{"compound": "c-Si", "system": "(Al(Si) + In(Si)) complex, charge -1, spin 1/2, about C3v symmetry, nucleus: Si with 3 Si at 2.34 to 2.35 Å and 1 Al at 2.39 Å, 2.39 Å from the atom with the most spin, mean of 3 alike", "method": "HSE06", "remark": "the isotropic part lacks core polarization", "A_iso(²⁹Si) [MHz]": -7.40, "²⁹Si dipolar hyperfine coupling T (A∥ = a_iso + 2T) [MHz]": -2.29}